Calculated properties

an extra Cl atom in amorphous Ta36Si14N50, mean over cells, without zero-point energy by PBEsol on rescaled r2SCAN geometries (remark: not checked against measurements; a most stable site has a host atom moved to another place, and a lower one may have been missed; the glass itself settled at a site, which makes this unsure; a learned potential made the glass) => E_sol (most stable site, per atom, vs. Cl2 gas) -1.09 eV
amorphous InGaZnO4 (a-InGaZnO4), O atom (bonded to 1 In and 2 Ga; 3.82 Å from the defect) at interstitial H (charge +1; as a hydroxyl; nearest metals In at 2.4 Å, Zn at 2.5 Å, Zn at 2.6 Å, In at 2.6 Å and Ga at 2.7 Å) by r²SCAN (remark: not checked against measurements; a learned potential made the glass; without the cell's charged background, about 0.2 eV higher per unit of positive charge; with the core hole its sign may differ) => initial-state O 1s core-level shift (CLS) from the mean O binding energy in the defect-free film 0.12 eV, defect-induced initial-state shift in the O 1s binding energy of the same atom 0.09 eV
dissociative ionization of gas-phase BH3(AsH3) by electron impact to give BH2(AsH3)⁺ + H + 2e⁻ by ωB97M-V//ωB97X-D3(BJ) (remark: not checked against measurements) => thermodynamic threshold energy at 0 K 10.54 eV
monoclinic HfO2, space group P21/c, with Ti substituted on 37.5% of the cation sublattice, 0 GPa, Hf20Ti12O64 quasirandom supercell, single configuration by PBEsol (remark: not checked against measurements) => calculated band gap (counting any defect levels) 2.6 eV
H atom transfer from adsorbed SiH2CH3 to the Si-terminated CoSi2(111) surface, leaving SiHCH3* by harmonic transition-state theory on RPBE//rev-vdW-DF2 => log10 kf(200 °C) in s⁻¹ 11.2, log10 kf(300 °C) in s⁻¹ 11.4, log10 kf(400 °C) in s⁻¹ 11.5, log10 of the reverse rate constant in s⁻¹ at 300 °C, per site at unit coverages 8.0
amorphous In-Ga-Zn oxide (In:Ga:Zn = 2:1:1), O atom (bonded to 2 In and 1 Ga; 3.18 Å from the defect) at an O vacancy holding one H (charge -1; as H on metal; the missing O was bonded to 1 In, 1 Ga and 1 Zn; nearest metals In at 2.2 Å, In at 2.6 Å, Ga at 3.3 Å, Zn at 3.6 Å and Ga at 3.8 Å) by LAK on r2SCAN geometries (remark: such values missed their lab check; a learned potential made the glass; it may ionize in a larger cell; metals trap two of the electrons, and in HSE06 such forms are almost never as stable as charge +1; includes a lasting rearrangement of the glass) => NQCC C_Q for ¹⁷O 4.19 MHz
bare Ru(0001), reaction Hf(NEtMe)4 → Hf(NEtMe)3* + NEtMe* (Hf(NEtMe)4 = tetrakis(ethylmethylamido)hafnium) at a full inhibitor layer of ethanol (bound by EtOH → C2H5O* + ½ H2; 5.7 per nm²), less one molecule per cell,, 1.57 nm² cell by r2SCAN+rVV10 (remark: not checked against measurements; from a constrained structure, not a true saddle; the inhibitors move aside, over an unknown barrier) => saddle-point energy relative to the isolated reactants 0.19 eV, ΔE‡ (from the adsorbed state) 0.98 eV, TS energy on the inhibited surface relative to that on the uninhibited surface, each at its best site 3.27 eV
cyclo[CH2CH2CH2CHCH] adsorbed on Si-terminated tetragonal MoSi2(112) by rev-vdW-DF2 => shortest adsorbate-to-substrate C–Si bond distance 1.91 Å, maximum C–C bond distance in the adsorbate 1.56 Å
free-standing HfO2 slab (parent phase: tetragonal P42/nmc, orientation: (110), cation layers: 6), 2 adsorbed H2O per face per 26 Å² surface unit cell, indices based on a 3.6 × 3.6 × 5.2 Å unit cell by r2SCAN on r2SCAN+rVV10 geometries (remark: not checked against measurements; it may have no barrier to the lower form; sensitive to the arrangement of H; only metastable) => magnitude of the vacuum-level offset between the two faces 0.00 eV
Co(CH2CHCH) on Co/Si-terminated CoSi(100) in the presence of preadsorbed silicon (15.4 × 10¹⁴ atoms/cm²), 1.17 nm² of surface per periodic cell by rev-vdW-DF2 (remark: the surface itself rearranges) => shortest adsorbate-to-substrate Co–Si bond distance 2.22 Å, shortest bond from adsorbate Co to surface Co 2.60 Å, shortest adsorbate-to-substrate C–Si bond distance 1.86 Å, Co–C bond length in the adsorbate 2.16 Å, longest carbon-hydrogen bond length in the adsorbate 1.10 Å, maximum C–C bond distance in the adsorbate 1.50 Å
gas-phase reaction HfF4(PMe3) → HfF4 + PMe3 by a collision-limit estimate on ωB97M(2)//PBE0-D3(BJ) (remark: not checked against measurements) => log₁₀ of the upper-bound high-pressure-limit rate coefficient in s⁻¹ at 200 °C 7.8, log₁₀ of the upper-bound high-pressure-limit rate coefficient in s⁻¹ at 300 °C 9.5, log₁₀ of the upper-bound high-pressure-limit rate coefficient in s⁻¹ at 400 °C 10.7
HfN (amorphous), quenched from the melt by PBEsol (remark: a learned potential made the glass) => N(EF) 0.31 states/(eV atom), energy above the Fm-3m crystal 0.501 eV/atom
ionizing collision of an electron with a free P(O)H molecule producing PH + O⁺ + 2e by ωB97M-V//ωB97X-D3(BJ) (remark: not checked against measurements; unsure, as CCSD(T) disagrees) => thermodynamic threshold energy at 0 K 19.72 eV
Cs4Au7Sn2 in R-3m, r2SCAN structure by PBEsol + Boltzmann transport with a constant mean free path (remark: not checked against measurements) => orbital MR (B ⊥ I, Bλ = 100 T nm, three-axis average) 1.6 %, orbital MR (B ⊥ I, Bλ = 1000 T nm, three-axis average) 38 %, ordinary (orbital) longitudinal magnetoresistance averaged over three axes at a field–mean-free-path product of 100 T nm 1.2 %, ordinary (orbital) longitudinal magnetoresistance averaged over three axes at a field–mean-free-path product of 1000 T nm 32 %
a free-standing (11-20) film of 10 cation layers cut from wurtzite (P63mc) GaN, with 1 HCl taken up on each face per 29 Å² cell by LDA on r2SCAN+rVV10 geometries (remark: not checked against measurements; sensitive to the arrangement of H) => magnitude of the vacuum-level offset between the two faces 0.00 eV
initially clean m-ZrO2(-111) with an adsorbed HBr density of 3.0 × 10¹⁴ cm⁻², simulation cell with a 1.33 nm² cross-section parallel to the surface by r2SCAN+rVV10 (remark: a rebuilt layer, which a real surface needn't reach) => avg. Bader partial charge prior to modification, surface Zr binding 1 added Br 2.65 e, mean net atomic charge (Bader) after modification, surface Zr with 1 added Br neighbors 2.63 e, dbb(Zr–O), mean over intact back bonds, before modification, surface Zr bonded to 1 added Br 2.150 Å, mean bond distance from surface Zr carrying 1 added Br to its back-bonded O neighbors, intact bonds, after modification 2.150 Å
rutile GeO2 in P42/mnm, Cu-for-Ge substitution (CuGe), charge -1, spin 1, about D2h symmetry by r2SCAN on HSE06 geometries => sum of Cu atomic spin populations 1.07 electrons, sum of Ge atomic spin populations 0.01 electrons, sum of O atomic spin populations 0.92 electrons
gaseous GaH(OH), name: hydrido(hydroxo)gallium by r2SCAN-D4//ωB97X-D3(BJ) (remark: not checked against measurements) => vertical ionization potential 8.41 eV, adiabatic ionization energy (AIE) 7.42 eV, vertical first electron affinity 0.91 eV, EA_adiab 1.30 eV, VDE (anion) 1.76 eV
bare AlN(10-10) surface, surface Al atom (bonded to 3 N, and to Cl of the adsorbate; 0.1 Å below the adsorbate-free surface's top heavy atom) beside reacted BCl3 (split into BCl2 (on Al and N) and Cl (on Al)), coverage 1.08 × 10¹⁴ cm⁻² by r2SCAN on r2SCAN+rVV10 geometries (remark: other products may be lower) => ground-state QTAIM charge of Al 2.39 e, Bader charge of Al with the core hole (hole charge included) 2.56 e
C54 TiSi2 (101) twin boundary with interstitial boron, 1.24 solute atoms per nm², with a the shortest axis and c the longest by LAK + Landauer transport (remark: the same calculation in r2SCAN missed its lab check on pure metals' clean boundaries; the solute hardly binds there; the solute's site lies off the boundary plane; may not be converged) => ΔγGB (specific resistance change from the clean GB) 0.334 fΩ m², area-specific resistance 1.30 fΩ m², ⟨R⟩, average electron reflection probability 45.7 %, areal Landauer conductance 0.3516 ×10¹⁵ S/m²
clean Mo(110), S atom (in C2H5S; bonded to C, and to 3 Mo of the surface) of the adsorbed product of the step EtSH → SEt* + H* (EtSH dissociates at a bond to H), coverage 0.89 × 10¹⁴ cm⁻² by RPBE ΔSCF on r2SCAN+rVV10 geometries (remark: its lab check passed, but had no case like this; the product may have lower forms) => S 2p3/2 core-level binding energy relative to EF (calibrated against one experimental peak) 162.79 eV
the gas-phase dissociative electron attachment e⁻ + AlMe(NMe2) → Al(NMe2) + CH3⁻ by B2GP-PLYP-D3(BJ)//ωB97X-D3(BJ) (remark: not checked against measurements) => thermodynamic threshold energy at 0 K 1.67 eV
oxygen vacancy in an O-excess (6.2 nm⁻²) stack of amorphous Al2O3 between Mo(110) electrodes, in a-Al2O3, 7.5 Å from the outermost atomic plane of the electrode at interface 2, coordinated by 3 Al, 8.9×10¹³ cm⁻² by LAK (remark: one site in one model; another charge is nearly as low) => charge state at the electrode Fermi level 2 e, electron transfer to the electrode from the defect (QTAIM/Bader), number of electrons 0.99
wurtzite-structure GaN with 33.3% of its cation sites occupied by Y, (0001) film, in-plane biaxial strain -3%, a single quasi-random Ga32Y16N48 configuration by r2SCAN+rVV10 (remark: this method missed its lab check) => optical dielectric constant normal to the c-axis 5.98, ε∞,∥ 6.09